Computed values

With rev-vdW-DF2, we obtain for SiH₄(ads) on Cl-precovered Ru(0001) with an Cl areal density of 5.9 × 10^14 cm⁻² (surface cell area 1.02 nm²) (remark: a pose with a barely broken bond is lower; an adsorbed state may be short-lived; only a state on top of the layer, and a chemisorbed one may have been missed; it may split as it lands) a net Bader charge on the adsorbate of 0.00 e, a work function change on adsorption of 0.00 eV and a highest harmonic wavenumber of the adsorbate of 2178 cm-1.
With rev-vdW-DF2, we obtain for SiH₃SiH₂SiH₂* on Ni/Si-terminated NiSi(111) bearing 0.6 pre-adsorbed 1,4-diisopropyl-1,4-diazabutadiene (iPr-dad) molecules per nm² (1.54 nm² cell, iPr-dad: 1,4-diisopropyl-1,4-diazabutadiene) a net Bader charge on the adsorbate of -0.11 e, a work function change on adsorption of 0.05 eV and a highest harmonic wavenumber of the adsorbate of 2145 cm-1.
Calculations on CH₃O adsorbed on the (211) surface of rhodium precovered with 1.7 hfac per nm² (1.78 nm² cell, hfac: hexafluoroacetylacetonate) with rev-vdW-DF2 (remark: the layer has a lower arrangement that the search missed; the search may have missed a lower arrangement of the layer) yield a net Bader charge on the adsorbate of -0.35 e, a work function change on adsorption of -0.15 eV and a highest harmonic wavenumber of the adsorbate of 3004 cm-1.
With r2SCAN+rVV10, we obtain for GeH4 adsorbed on α-cristobalite SiO2(101) with 4.9 F per nm² (coverage 0.61 per nm², intact) a net Bader charge on the adsorbate of 0.02 e and a vacuum level shift on adsorption of -0.06 eV.
Calculations on adsorbed CH₂CC on Ir(100) with rev-vdW-DF2 yield a net Bader charge on the adsorbate of -0.46 e, a work function change on adsorption (one adsorbate per 1.19 nm²) of -0.35 eV and a highest harmonic wavenumber of the adsorbate of 3116 cm-1.
With r2SCAN+rVV10, we obtain for adsorbed Mo(CO)₆ on hydroxylated bixbyite-type In₂O₃(111), 3.4 bridging OH/nm² (undissociated, 0.56 molecules/nm²) a net Bader charge on the adsorbate of -0.22 e and a vacuum level shift on adsorption of 1.05 eV.
Calculations on Cl₂ adsorbate on a bare β-Si₃N₄(0001) slab (undissociated, 0.67 molecules/nm²) with r2SCAN+rVV10 (remark: the surface is metastable, as it has a lower form; at best metastable, as a reacted form is lower in r2SCAN+rVV10) yield a net Bader charge on the adsorbate of -0.25 e and a vacuum level shift on adsorption of 0.00 eV.
With r2SCAN+rVV10, we obtain for BCl₃ adsorbate on As–S-paired GaAs(100)-(2×2) (undissociated, 0.78 molecules/nm²) a net Bader charge on the adsorbate of -0.36 e and a vacuum level shift on adsorption of 0.77 eV.
Calculations on atomic H adsorbed on Si-terminated CoSi2(111) precovered with 0.7 iPr-dad per nm² (1.49 nm² cell, iPr-dad: 1,4-diisopropyl-1,4-diazabutadiene) with rev-vdW-DF2 yield a net Bader charge on the adsorbate of -0.39 e, a work function change on adsorption of -0.04 eV and a highest harmonic wavenumber of the adsorbate of 1516 cm-1.
With r2SCAN+rVV10, we obtain for SiH₂Cl₂ adsorbed on H-terminated diamond(111) (one H per surface C) (undissociated, 1.14 molecules/nm²) a net Bader charge on the adsorbate of -0.01 e and a vacuum level shift on adsorption of -0.15 eV.
With rev-vdW-DF2, we obtain for atomic H adsorbed on Ru/Si-terminated CsCl-type RuSi(110) precovered with 6.2 N per nm² (0.97 nm² cell) (remark: the surface itself rearranges) a net Bader charge on the adsorbate of -0.13 e, a work function change on adsorption of 0.01 eV and a highest harmonic wavenumber of the adsorbate of 1813 cm-1.
Calculations on WCl₆ on Si-terminated tetragonal WSi₂(112) with 6.4 preadsorbed Cl atoms per nm² (surface cell area 1.24 nm²) with rev-vdW-DF2 (remark: the surface itself rearranges; it may split as it lands; a ligand has nearly left the adsorbed molecule; the layer has a lower arrangement that the search missed; may include a further rebuilding of the surface) yield a net Bader charge on the adsorbate of -0.58 e, a work function change on adsorption of 0.12 eV and a highest harmonic wavenumber of the adsorbate of 396 cm-1.
Calculations on BF₃ adsorbate on bixbyite Y₂O₃(111) bearing 3.1 bridging F per nm² from fluorination (undissociated, 0.52 molecules/nm²) with r2SCAN+rVV10 yield a net Bader charge on the adsorbate of -0.08 e and a vacuum level shift on adsorption of 0.36 eV.
With rev-vdW-DF2, we obtain for Mo(N(CH₃)₂)4 adsorbed on Mo(110) at a precoverage of 14.3 Zn per nm² (surface cell area 1.75 nm²) a net Bader charge on the adsorbate of 0.31 e, a work function change on adsorption of -1.39 eV and a highest harmonic wavenumber of the adsorbate of 3010 cm-1.
Calculations on hexafluoroacetylacetone (enol) adsorbed on GaN(0001), with OH on three in four of the top Ga atoms and H2O on the rest (undissociated, 0.95 molecules/nm²) with r2SCAN+rVV10 (remark: the slab has an unscreened polarization field; the surface is metastable, as it has a lower form; at best metastable, as a reacted form is lower in r2SCAN+rVV10) yield a net Bader charge on the adsorbate of -0.09 e and a vacuum level shift on adsorption of 0.55 eV.
Calculations on MeOH adsorbed on bare Re(0001) (coverage 0.95 per nm², intact) with r2SCAN+rVV10 yield a net Bader charge on the adsorbate of 0.01 e and a work function change on adsorption of -0.78 eV.
Calculations on Ni(CH2CHCH2)Cp adsorbed on Al/Ni-terminated NiAl(110) precovered with 4.3 C2H5 per nm² (0.94 nm² cell) with rev-vdW-DF2 yield a net Bader charge on the adsorbate of 0.01 e, a work function change on adsorption of -0.66 eV and a highest harmonic wavenumber of the adsorbate of 3146 cm-1.
With rev-vdW-DF2, we obtain for CH₂C(O)CHC(CH)O/RuAl(110) with mixed Al/Ru termination a net Bader charge on the adsorbate of -1.99 e, a work function change on adsorption (one adsorbate per 1.01 nm²) of -0.15 eV and a highest harmonic wavenumber of the adsorbate of 3107 cm-1.
With rev-vdW-DF2, we obtain for MoOCl₄* on CH₃-precovered Si-terminated t-MoSi₂(112) (6.5 CH₃ per nm²) (surface cell area 1.24 nm²) (remark: the surface itself rearranges; the layer rearranges into a higher form than its reference, and a lower one may exist; an adsorbed state may be short-lived; the layer has a lower arrangement that the search missed; may include a further rebuilding of the surface) a net Bader charge on the adsorbate of -2.37 e, a work function change on adsorption of 1.15 eV and a highest harmonic wavenumber of the adsorbate of 688 cm-1.
With r2SCAN+rVV10, we obtain for MgCp2 adsorbed on Si0.5Ge0.5(100), with OH on each dimer's Si and H on its Ge, on alternate sides of the row (undissociated, 0.82 molecules/nm²) (remark: one random arrangement of the alloy) a net Bader charge on the adsorbate of 0.05 e and a vacuum level shift on adsorption of 0.31 eV.
Calculations on Si₂Cl₆ on the PF₃-modified NiSi₂(111) slab (silicon termination, initial PF₃ surface density 1.7 per nm²) (surface cell area 1.15 nm²) with rev-vdW-DF2 yield a net Bader charge on the adsorbate of -0.06 e, a work function change on adsorption of 0.02 eV and a highest harmonic wavenumber of the adsorbate of 591 cm-1.
With r2SCAN+rVV10, we obtain for Ru(C5H5)2 adsorbed on the clean Cu(110) surface (undissociated, 0.93 molecules/nm²) (remark: partly dissociated, with a bond stretched by over 18%) a net Bader charge on the adsorbate of -0.50 e and a work function change on adsorption of -1.07 eV.
With r2SCAN+rVV10, we obtain for Cl₂ on the fluorinated rutile SnO₂(110) surface carrying 4.7 terminal and 4.7 bridging F atoms per nm² (undissociated, 0.78 molecules/nm²) (remark: the gap nearly closes, so it's sensitive to the cell and method) a net Bader charge on the adsorbate of 0.03 e and a vacuum level shift on adsorption of -0.10 eV.
With rev-vdW-DF2, we obtain for CH₃ on the N(CH₃)₂-modified NbSi₂(101̄2) slab (silicon termination, initial N(CH₃)₂ surface density 3.9 per nm²) (surface cell area 1.53 nm²) a net Bader charge on the adsorbate of -0.70 e, a work function change on adsorption of -0.11 eV and a highest harmonic wavenumber of the adsorbate of 3070 cm-1.
With r2SCAN+rVV10, we obtain for Mo(CO)₆ on the bare aluminum (111) surface (undissociated, 0.91 molecules/nm²) (remark: at best metastable, as a reacted form is lower in r2SCAN+rVV10; some Bader basins are ill defined) a net Bader charge on the adsorbate of -0.08 e.
Calculations on SiH₂I₂ on Co/Si-terminated CoSi(100) with 3.4 preadsorbed CH₂CHCH₂ per nm² (surface cell area 1.17 nm²) with rev-vdW-DF2 (remark: the layer rearranges into a higher form than its reference, and a lower one may exist; it may split as it lands) yield a net Bader charge on the adsorbate of -0.17 e, a work function change on adsorption of 0.55 eV and a highest harmonic wavenumber of the adsorbate of 2097 cm-1.
With rev-vdW-DF2, we obtain for atomic Cl adsorbed on Si-terminated MnP-type RhSi(011) (axes b < a < c) precovered with 4.4 PF3 per nm² (surface cell area 1.58 nm²) a net Bader charge on the adsorbate of -0.68 e, a work function change on adsorption of 0.08 eV and a highest harmonic wavenumber of the adsorbate of 315 cm-1.
With rev-vdW-DF2, we obtain for CH₂CH adsorbed on Al/Cu-terminated η2-CuAl (001) (b < c < a axis convention) a net Bader charge on the adsorbate of -1.89 e, a work function change on adsorption (one adsorbate per 1.23 nm²) of 0.19 eV and a highest harmonic wavenumber of the adsorbate of 2910 cm-1.
Calculations on Hf(NMe2)4 adsorbed on 4H-SiC(000-1), with one H on each top C atom (undissociated, 1.02 molecules/nm²) with r2SCAN+rVV10 yield a net Bader charge on the adsorbate of 0.00 e and a vacuum level shift on adsorption of -0.01 eV.
Calculations on adsorbed CH₃N(CH)CH₂ on Pt(111) with rev-vdW-DF2 yield a net Bader charge on the adsorbate of 0.25 e, a work function change on adsorption (one adsorbate per 1.29 nm²) of -1.38 eV and a highest harmonic wavenumber of the adsorbate of 3057 cm-1.
With rev-vdW-DF2, we obtain for H2O adsorbed on Si-terminated IrSi(011) (axes b < a < c) precovered with 5.1 OH per nm² (surface cell area 1.57 nm²) a net Bader charge on the adsorbate of 0.04 e, a work function change on adsorption of -0.08 eV and a highest harmonic wavenumber of the adsorbate of 3494 cm-1.
With rev-vdW-DF2, we obtain for cyclo[C(CH2)CCCHCH] adsorbed on Al-terminated D023-ZrAl3(110) a net Bader charge on the adsorbate of -2.77 e, a work function change on adsorption (one adsorbate per 1.47 nm²) of 0.00 eV and a highest harmonic wavenumber of the adsorbate of 3104 cm-1.